First-principles data

formula; space group; case; method; index of refraction at 589 nm (excitons included)
Ba2H3Br; P-3m1; +4.5% shear strain between [11-20] and [1-100]; G0W0+BSE; 2.170